monoclinic hafnium dioxide [No. 14], tantalum interstitial, net magnetization 0 μB (q = +5), 1 μB (q = +4) by r²SCAN (remark: the same atoms are lower as another defect; an unsure charge correction) => mass-weighted displacement ΔQ between the charge states (+5/+4) 2.06 amu^½ Å, largest displacement of an atom between the charge states (+5/+4) 0.10 Å
diamond cubic elemental silicon, substitutional indium impurity, net magnetization 1 μB (q = 0), 0 μB (q = -1) by HISS => mass-weighted displacement ΔQ between the charge states (0/-1) 1.34 amu^½ Å, largest displacement of an atom between the charge states (0/-1) 0.08 Å